Simulation summary

monoclinic Li3PuTi2Se6 (C2/m) was studied in r²SCAN, where its nearest-neighbour Li–Se distance equals 2.64 Å, its nearest-neighbour Ti–Se distance equals 2.64 Å and its nearest-neighbour Pu–Se distance equals 2.86 Å.
cubic VFeRuGa (F-43m) was studied in r²SCAN, where its L* equals 84, its a* value equals 1, its b* coordinate in CIELAB colour space equals -2 and its colour coordinate C* (CIELAB) equals 2.
Y4NCl6 (Pbam) was studied in r2SCAN+rVV10, where its volume per atom equals 25.7 Å^3/atom.
α-cesium fluorosulfite (Pnma) was studied in HSE, where its theoretical VBM–CBM gap equals 6.18 eV.